crystal & system & functional & remark & result \\
\hline
tungsten-containing Σ = 7 (321)[-111] symmetrical tilt boundary in face-centred cubic Rh & sitting substitutionally on Rh positions, solute excess counted as 1.23 solute atoms per nm² & r2SCAN + Landauer transport & this method missed its lab check on pure metals' clean boundaries; the solute hardly binds there; the solute's site lies off the boundary plane; may not be converged & RA_doped − RA_clean 0.049 fΩ m²; AR 0.553 fΩ m²; average electron reflection coefficient 56.1 %; specific Landauer conductance (per unit area) 1.015 ×10¹⁵ S/m² \\
Cl at the Σ19 (331)[1-10] symmetric tilt grain boundary in fcc Cu & substituting for Cu, 0.9 solute atoms per nm² & LAK + Landauer transport & the same calculation in r2SCAN missed its lab check on pure metals' clean boundaries; may not be converged & RA_doped − RA_clean 0.125 fΩ m²; AR 0.389 fΩ m²; average electron reflection coefficient 31.0 %; specific Landauer conductance (per unit area) 0.7966 ×10¹⁵ S/m² \\
O at the symmetric Σ11 (113)[1-10] tilt GB in face-centered cubic Al & interstitial site, solute coverage 1.08 atoms/nm² & LAK + Landauer transport & the same calculation in r2SCAN missed its lab check on pure metals' clean boundaries; may not be converged & RA_doped − RA_clean 0.035 fΩ m²; AR 0.395 fΩ m²; average electron reflection coefficient 35.8 %; specific Landauer conductance (per unit area) 0.9047 ×10¹⁵ S/m² \\
Mn at the Σ9 symmetric tilt GB in fcc Ir with boundary plane (114) and tilt axis [1-10] & sitting substitutionally on Ir positions, solute excess counted as 0.8 solute atoms per nm² & r2SCAN + Landauer transport & this method missed its lab check on pure metals' clean boundaries; a lower structure may exist; what a magnetic solute adds depends strongly on the functional; may not be converged & RA_doped − RA_clean 0.029 fΩ m²; AR 0.579 fΩ m²; average electron reflection coefficient 54.2 %; specific Landauer conductance (per unit area) 0.9360 ×10¹⁵ S/m² \\
interstitial N at the asymmetric 52.2° grain boundary (3 -4 0)/(2 -11 10) (Σ75) in bcc Mo & site ranked 133 of 147 from the most stable by a learned potential, 0.67 solute atoms per nm² & PBEsol + Landauer transport & the same calculation in r2SCAN missed its lab check on pure metals' clean boundaries & RA_doped − RA_clean 0.011 fΩ m²; AR 0.917 fΩ m²; mean reflection coefficient for electrons arriving from the (3 -4 0) grain 53.1 %; mean reflection coefficient for electrons arriving from the (2 -11 10) grain 52.4 %; specific Landauer conductance (per unit area) 0.5748 ×10¹⁵ S/m² \\
Co at the (11-23)[1-100] symmetric tilt grain boundary in hcp Ru & substituting for Ru, 1.21 solute atoms per nm² & LDA + Landauer transport & the same calculation in r2SCAN missed its lab check on pure metals' clean boundaries; what a magnetic solute adds depends strongly on the functional; the functionals differ on the solute's moment; may not be converged; its magnetic state is unsure & RA_doped − RA_clean -0.017 fΩ m²; AR 0.628 fΩ m²; average electron reflection coefficient 52.2 %; specific Landauer conductance (per unit area) 0.8312 ×10¹⁵ S/m² \\
Cl-decorated Σ17 [001](530) symmetric tilt GB of bcc-W & sitting substitutionally on W positions, solute excess counted as 3.42 solute atoms per nm² & LAK + Landauer transport & the same calculation in r2SCAN missed its lab check on pure metals' clean boundaries; the solute changed the boundary's structure; may not be converged & RA_doped − RA_clean 0.33 fΩ m²; AR 2.10 fΩ m²; average electron reflection coefficient 60.6 %; specific Landauer conductance (per unit area) 0.2890 ×10¹⁵ S/m² \\
Mg substituting for Cu at the (211) twin boundary of θ-CuAl$_2$ & with 1.36 solute atoms per square nanometre & r2SCAN + Landauer transport & this method missed its lab check on pure metals' clean boundaries; may include another fault beside the boundary; a lower, rearranged form isn't counted; may not be converged & RA_doped − RA_clean 0.021 fΩ m²; AR 0.935 fΩ m²; average electron reflection coefficient 47.1 %; specific Landauer conductance (per unit area) 0.5033 ×10¹⁵ S/m² \\